First-principles data

| Crystal | Case | Functional | Electronic density of states near the Fermi level (within about 0.4 eV) [states/eV per atom] |
|---|---|---|---|
| NiAs-type PbPt | (11-20)-oriented surface, 8.6 Å film | GGA-PBE | 0.480 |